Crystal, Space group, Functional, Remark, Formation energy [eV per atom]
Ti3Zn, P63/mmc, TM, doubtful: it includes the strain energy of another functional's geometry, -0.09